K2U2Se5 [Cmce] / r²SCAN+rVV10 / ΔH_f: -1.57 eV/atom
La2Ni5Si4 [Fmmm] / DFT (r2SCAN) / ΔH_f: -0.66 eV/atom
YAuSn [P63mc] / DFT (r2SCAN) / ΔH_f: -0.91 eV/atom
Mg3Rh2Ga [Fd-3m] / DFT (r2SCAN) / ΔH_f: -0.55 eV/atom
BaCuScTeSe2 [Cmcm] / r²SCAN+rVV10 / ΔH_f: -1.58 eV/atom
ThPu2O6 [P-3m1] / r²SCAN+U / ΔH_f: -3.83 eV/atom
KTlAgBr6 [C2] / r²SCAN+rVV10 / ΔH_f: -0.77 eV/atom
Fr2KEuBr6 [Fm-3m] / r²SCAN+rVV10 / ΔH_f: -1.95 eV/atom
Ca2MgPd4Sb3 [P-4m2] / DFT (r2SCAN) / ΔH_f: -0.81 eV/atom
Na3Ce3PaS8 [R-3m] / r²SCAN+rVV10 / ΔH_f: -2.02 eV/atom
Pt12In3Sb [P4/mmm] / DFT (r2SCAN) / ΔH_f: -0.39 eV/atom
RbV(SO4)2 [R-3] / r²SCAN+U / ΔH_f: -1.98 eV/atom